Simulation summary

| formula | symmetry | case | theory | result |
|---|---|---|---|---|
| ReW3Si8 | P4/mmm | - | r2SCAN | ΔE_f -0.29 eV per atom |
| FeReP | Pnma | - | r2SCAN | shear modulus μ 176 GPa; E 445 GPa |
| Co4LaKP4 | P4/mmm | - | PET-OMat, Reuss's bound at 300 K (on a structure that the potential relaxed and DFT didn't) | Reuss-averaged bulk modulus B_R at 300 K (ML potential) 55 GPa |
| AgCd3SeI5 | Cm | - | HSE06 | ΔE_f -0.66 eV per atom |
| NiFe3 | P4/mmm | - | r2SCAN | maximum local magnetic moment 3.02 μB; magnetic polarization J 2.33 T; absolute spin polarisation at the Fermi level 51 %; lowest energy among non-FM spin configurations, referenced to FM 150 meV per magnetic atom |
| Cs2HgFe(CN)6 | Fm-3m | no spin | r2SCAN+rVV10 | ΔE_f -0.04 eV per atom |
| Mn4CaO5 | R-3m | - | r2SCAN | r2SCAN saturation magnetization μ_0M_s 0.00 T |
| Mn3Cu2O8 | C2/m | - | r2SCAN+U | Li intercalation capacity 63 mAh/g; average lithium insertion voltage 2.94 V |
| Tl10SeI8 | P31m | - | PBE | net magnetic moment μ 0.00 μ_B/atom |
| Th3Bi2O8I2 | I4/mmm | - | HSE06 | theoretical electronic band gap 2.41 eV |
| Sn2FeZr6 | P-62m | no spin | r2SCAN | bulk modulus B_0 114 GPa |
| PtThGe | F-43m | - | r2SCAN | ΔE_f -1.08 eV per atom |